Calculated properties

orthorhombic HfZr6Zn5 (space group Immm, orthorhombic) by DFT (r2SCAN) -> Fermi-level density of states 0.72 per eV per atom
NpN2 (space group Fm-3m) by hybrid DFT (HSE06) -> computed band gap in one spin channel 2.51 eV
tetragonal Hf4Ru5In (space group P4/mmm, tetragonal) by DFT (r2SCAN) (remark: metallic, and in good metals electrons carry most of the heat) -> ratio of bulk to shear moduli (K/G) 1.95, longitudinal wave velocity 5.10 km/s, sound velocity v_T (shear mode) 2.81 km/s, Debye-averaged speed of sound 3.14 km/s, θ_D 365 K, minimum lattice thermal conductivity 0.91 W/(m·K)
tetragonal Ca2Rh5Ga2Si (space group P4/mbm, tetragonal) by DFT (r2SCAN) -> CIE 1976 lightness 76, a* -2, b* coordinate in CIELAB colour space 6, CIELAB chroma C* 7